At the PBEsol level, the (100) surface of BaMgAg (P4/nmm) (4.7 Å film) shows a density of states within about 0.2 eV of the Fermi energy of 0.704 states/eV per atom.

According to r2SCAN+D3(BJ), a 2D slab of rhombohedral NbV3Te8 (R-3m) (1 layer) has a density of states within about 0.2 eV of the Fermi energy of 0.600 states/eV per atom, a spin polarization around the Fermi energy of 44.36 % and a largest on-site spin moment of 1.692 μB.

At the HSE06 level, the (110) surface of CuAuSn (F-43m) (8.6 Å film) (remark: doubtful) shows a density of states within about 0.2 eV of the Fermi energy of 0.279 states/eV per atom.

According to r2SCAN, tetragonal ScHfCoZn (P4mm) has a density of states within about 0.2 eV of the Fermi energy of 0.559 states/eV per atom, an average vF of 3.509 10⁵ m/s, a spin polarization around the Fermi energy of 14.55 % and a largest on-site spin moment of 1.440 μB.

At the rVV10 level, rhombohedral CaGe2As2 (R-3m) shows a density of states within about 0.2 eV of the Fermi energy of 0.052 states/eV per atom, a G_VRH of 31.41 GPa, a Young's modulus (Voigt–Reuss–Hill average) of 76.22 GPa, a c11 of 104.5 GPa, a c12 of 27.90 GPa and a c13 of 23.37 GPa.

At the PBEsol level, the (111) surface plane of cubic Mn8N (Fm-3m) (4.1 Å film) (remark: doubtful) shows a density of states within about 0.2 eV of the Fermi energy of 1.072 states/eV per atom, a spin polarization around the Fermi energy of -25.12 % and a largest on-site spin moment of 1.601 μB.

According to r2SCAN, the (001) surface plane of orthorhombic Sc3GeTe2 (Fddd) (6.0 Å film) has a density of states within about 0.2 eV of the Fermi energy of 0.544 states/eV per atom.

At the HSE06 level, the (010) surface plane of orthorhombic Ba3Al2GeSi (Imm2) (12.5 Å film) shows a density of states within about 0.2 eV of the Fermi energy of 0.481 states/eV per atom.

According to PBEsol, the (10-10) surface plane of hexagonal Mg2Rh (P-62m) (12.9 Å film) has a density of states within about 0.2 eV of the Fermi energy of 0.353 states/eV per atom.

At the r2SCAN level, the (11-20) surface plane of rhombohedral YNiCuZn (R3m) (6.2 Å film) shows a density of states within about 0.2 eV of the Fermi energy of 0.483 states/eV per atom.

At the PBEsol level, the (10-10) surface of Po (R-3m) (6.9 Å film) shows a density of states within about 0.2 eV of the Fermi energy of 0.534 states/eV per atom.

At the rev-vdW-DF2 level, a (010)-oriented film of Al2Cu (about 8 Å thick ({110} on the underlying cubic axes), with Ru for the outermost Cu) (remark: doubtful) shows a density of states within about 0.2 eV of the Fermi energy of 0.385 states/eV per atom.

At the r2SCAN level, rhombohedral BaPdZn2 (R3m) shows a density of states within about 0.2 eV of the Fermi energy of 0.556 states/eV per atom and an average vF of 5.421 10⁵ m/s.

According to r2SCAN, the (001) surface plane of tetragonal Co4Ni5 (I4/mmm) (5.2 Å film) has a density of states within about 0.2 eV of the Fermi energy of 0.853 states/eV per atom, a spin polarization around the Fermi energy of -70.76 % and a largest on-site spin moment of 2.114 μB.

According to HSEsol, TiV5 (C2/m) has a density of states within about 0.2 eV of the Fermi energy of 1.210 states/eV per atom.

At the PBEsol level, AuAgIn (P4/nmm) shows a density of states within about 0.2 eV of the Fermi energy of 0.334 states/eV per atom.